trigonal ordered Cd0.2Zn0.8Te (space group P3m1) was studied in GGA-PBEsol, where its lowest zone-center optical phonon frequency (negative if imaginary) equals 15.21 cm-1.
Within MACE-MPA-0 (machine-learned potential), tetragonal YZrP2 (space group P4/mmm) is found to have an incompressibility of 110 GPa.
Pb2LaTaO6 (space group R-3) was studied in r²SCAN+rVV10, where its conduction-band effective mass equals 0.48 mₑ.
Within SevenNet-0 (machine-learned potential), monoclinic In2B2AsBi3 (space group C2) (remark: doubtful: it relaxed to a cell whose proportions differ from the given one's by over 8%) is found to have a ΔH_f of 0.4 eV per atom.
trigonal Sc2GeSb2Te7 (space group P-3m1) (+2% biaxial strain in the (0001) plane, other dimensions held) was studied in r²SCAN+rVV10 (remark: without LO-TO splitting), where its highest Γ-point phonon frequency equals 229 cm-1.
Within GGA-PBEsol, rhombohedral Ge9C (space group R3m) (-0.8% uniaxial strain along [0001]) is found to have an average volume per atom of 21 A^3/atom.
Within TASK, rhombohedral KLi2P (space group R-3m) is found to have a conduction-band effective mass of 0.38 mₑ.
rhombohedral LaPd2Au (space group R-3m) was studied in HSE (remark: doubtful: it includes the strain energy of another functional's geometry), where its ΔH_f equals -0.8 eV per atom.
monoclinic BeSiBiSb (space group Cc) was studied in GGA-PBEsol (remark: doubtful), where its relative permittivity ε_r (electronic contribution, averaged over directions) equals 16.32 and its static refractive index n(0) averaged over directions equals 4.040.
orthorhombic PbMgSnS3 (space group Imm2) was studied in GGA-PBEsol, where its ΔH_f equals -0.8 eV per atom.
Within MACE-MPA-0 (machine-learned potential), K2CdO2 (space group I4/mmm) is found to have an incompressibility of 28 GPa.
AgAu5Cd2 (space group I4/mmm) was studied in GGA-PBEsol (remark: without LO-TO splitting), where its highest Γ-point phonon frequency equals 159 cm-1.